{"compound": "RuCp adsorbed on Al-terminated RuAl(100)", "method": "rev-vdW-DF2", "remark": "this method missed its lab check", "E_f [reference phases: Ru(s), CH₄(g), H₂(g)] [eV]": 4.78}
{"compound": "Hf(N(CH3)2)N adsorbed on Hf/N-terminated HfN(100)", "method": "RPBE//rev-vdW-DF2", "remark": "the same calculation in rev-vdW-DF2 missed its lab check; the program warned about an electronic state", "formation energy relative to Hf(s), CH₄(g), NH₃(g) and H₂(g) [eV]": 1.97}
{"compound": "H2O/2OH defect from one additional water molecule in amorphous In-Ga-Zn-O (cation composition 3:1:1)", "system": "at a site beside a void where it rests at charge 0 as two hydroxyls, with O bonded to Zn at 2.04 Å, Zn at 2.08 Å, Zn at 2.12 Å, and O bonded to Ga at 2.10 Å, In at 2.12 Å, Zn at 2.12 Å, Fermi level at the conduction band minimum, against water vapour", "method": "HSE06", "remark": "a learned potential made the glass; not checked against measurements, and a related check on crystals missed; without dispersion; one site in one model", "formation energy in charge state 0 [eV]": -0.79}
{"compound": "atomic C adsorbed on Al/Co-terminated CoAl(110)", "method": "optB88-vdW//rev-vdW-DF2", "remark": "the same calculation in rev-vdW-DF2 missed its lab check", "E_form using CH₄ gas and H₂ gas as references [eV]": 1.69}
{"compound": "interstitial O in amorphous In-Zn oxide (In:Zn = 2:1)", "system": "at a site where it rests at charge 0 as a peroxide ion, with O bonded to In at 2.18 Å, In at 2.28 Å, In at 2.38 Å, In at 2.59 Å, and O bonded to In at 2.23 Å, In at 2.33 Å, In at 2.49 Å, Fermi level at the conduction band minimum, against ½O2", "method": "HISS", "remark": "a learned potential made the glass; not checked against measurements, and a related check on crystals missed; one site in one model", "formation energy in charge state 0 [eV]": 1.03, "formation energy in charge state -2 [eV]": -1.13}
{"compound": "CH adspecies on the Si termination of tetragonal MoSi₂(112)", "method": "RPBE//rev-vdW-DF2", "remark": "the same calculation in rev-vdW-DF2 missed its lab check; the surface itself rearranges", "E_form using CH₄ gas and H₂ gas as references [eV]": 1.18}
{"compound": "CH3C(CH2)CH2 adsorbed on Cu(111)", "method": "RPBE//rev-vdW-DF2", "remark": "the same calculation in rev-vdW-DF2 missed its lab check", "E_form using CH₄ gas and H₂ gas as references [eV]": 4.88}
{"compound": "CH3N(CH3)NH adsorbed on N/Ti-terminated TiN(100)", "method": "optB88-vdW//rev-vdW-DF2", "remark": "the same calculation in rev-vdW-DF2 missed its lab check", "formation energy taking CH₄(g), NH₃(g) and H₂(g) as reference states [eV]": 2.10}
{"compound": "O₂ interstitial in amorphous In-Zn oxide with a cation ratio of In:Zn = 1:5", "system": "at a site beside a void where it rests at charge 0 as a triplet O2 molecule, with O bonded to In at 2.62 Å, and O bonded to Zn at 2.44 Å, Fermi level at the conduction band minimum, against O2 gas", "method": "HISS", "remark": "a learned potential made the glass; not checked against measurements, and a related check on crystals missed; without dispersion; one site in one model; includes a lasting rearrangement of the glass", "formation energy in charge state -1 [eV]": -1.06, "formation energy in charge state -2 [eV]": -2.04}
{"compound": "NH adsorbed on the Si-terminated Mo₅Si₃(110) surface", "method": "optB88-vdW//rev-vdW-DF2", "remark": "the same calculation in rev-vdW-DF2 missed its lab check", "E_form using NH₃ gas and H₂ gas as references [eV]": -0.94}
{"compound": "atomic O adsorbed on Ir(111) precovered with 5.0 O per nm²", "system": "1.61 nm² cell", "method": "rev-vdW-DF2", "remark": "this method missed its lab check on clean surfaces", "E_form using H₂O gas and H₂ gas as references [eV]": 0.77}
{"compound": "N adatom on Ru(0001) precovered with 9.8 NH per nm²", "system": "1.02 nm² of surface per periodic cell", "method": "RPBE//rev-vdW-DF2", "remark": "the same calculation in rev-vdW-DF2 missed its lab check on clean surfaces", "E_form using NH₃ gas and H₂ gas as references [eV]": 1.38, "weakening of adsorption relative to the clean surface (positive if weaker) [eV]": 1.32}
{"compound": "CHCHCHC adsorbate on Mo(110)", "method": "RPBE//rev-vdW-DF2", "remark": "the same calculation in rev-vdW-DF2 missed its lab check", "E_form using CH₄ gas and H₂ gas as references [eV]": 4.00}
{"compound": "vacant O site in amorphous In–Ga–Zn oxide (In:Ga:Zn = 3:1:2)", "system": "mean over 4 sites with 1 In + 1 Ga + 2 Zn around the O site, Fermi level at the conduction band minimum, against ½O2", "method": "HSE06", "remark": "a learned potential made the glass; not checked against measurements", "formation energy in charge state +2 [eV]": 3.14}
{"compound": "SiN(C(CH3)(NCH3))(CH3) adsorbed on Si-terminated IrSi(011) (axes b < a < c)", "method": "r²SCAN+rVV10//rev-vdW-DF2", "remark": "the same calculation in rev-vdW-DF2 missed its lab check", "formation energy (gas-phase reference states: CH₄, NH₃, SiH₄, H₂) [eV]": 1.74}
{"compound": "CH₂C(CH₂)N(ads) on Al-terminated CuAl₂(001), θ phase", "method": "optB88-vdW//rev-vdW-DF2", "remark": "the same calculation in rev-vdW-DF2 missed its lab check; the surface itself rearranges", "formation energy taking CH₄(g), NH₃(g) and H₂(g) as reference states [eV]": 1.45}
{"compound": "CCC* on Al/Rh-terminated RhAl(110)", "method": "r²SCAN+rVV10//rev-vdW-DF2", "remark": "the same calculation in rev-vdW-DF2 missed its lab check", "E_form using CH₄ gas and H₂ gas as references [eV]": 7.07}
{"compound": "CCN adsorbed on Si-terminated MnP-type RhSi(011) (axes b < a < c)", "method": "optB88-vdW//rev-vdW-DF2", "remark": "the same calculation in rev-vdW-DF2 missed its lab check", "formation energy taking CH₄(g), NH₃(g) and H₂(g) as reference states [eV]": 4.60}
{"compound": "TiI2 adsorbed on Si/Ti-terminated C54-TiSi2(131) (axes a < b < c)", "method": "r²SCAN+rVV10//rev-vdW-DF2", "remark": "the same calculation in rev-vdW-DF2 missed its lab check", "E_f [reference phases: Ti(s), HI(g), H₂(g)] [eV]": -5.56}
{"compound": "substitutional fluorine impurity (F_O) in amorphous InGaZnO₄ prepared by melt quenching at 270 K/ps", "system": "O site coordinated by one Ga (1.84 Å), two Zn (1.98, 2.15 Å) and one In (2.20 Å) in the pristine host, Fermi level at CBM, relative to ½F₂ and ½O₂", "method": "HSE06 (relaxed in HSE06)", "remark": "a learned potential made the glass; not checked against measurements; one site in one model", "formation energy in charge state -1 [eV]": 0.41}
{"compound": "SiH2I adsorbed on Si-terminated PtSi(011) (axes b < a < c) precovered with 6.3 Cl per nm²", "system": "1.58 nm² of surface per periodic cell", "method": "RPBE//rev-vdW-DF2", "remark": "the same calculation in rev-vdW-DF2 missed its lab check on clean surfaces", "formation energy taking SiH₄(g), HI(g) and H₂(g) as reference states [eV]": 0.46, "weakening of adsorption relative to the clean surface (positive if weaker) [eV]": 1.69}
{"compound": "CH₃NH* on Si/Ti-terminated Ti₅Si₃(0001)", "method": "RPBE//rev-vdW-DF2", "remark": "the same calculation in rev-vdW-DF2 missed its lab check; its magnetic state may differ from rev-vdW-DF2's; the program warned about an electronic state", "formation energy taking CH₄(g), NH₃(g) and H₂(g) as reference states [eV]": 0.21}
{"compound": "F on O's site in amorphous In-Zn oxide (In:Zn = 1:2)", "system": "mean over sites, Fermi level at the conduction band minimum, against ½F2 and ½O2", "method": "r²SCAN", "remark": "a learned potential made the glass; not checked against measurements; some sites trap no further electrons", "formation energy in charge state +1 [eV]": -1.45}
{"compound": "O vacancy filled by one H in amorphous In-Ga-Zn oxide, In:Ga:Zn atomic ratio 1:4:1", "system": "mean of 6 sites with 1 In + 2 Ga neighbors, E_F = E_CBM, relative to ½O₂ and ½H₂", "method": "HSE06", "remark": "a learned potential made the glass; not checked against measurements; some of its traps are shallow in r2SCAN, and may ionise in a larger cell", "formation energy in charge state -1 [eV]": 4.76}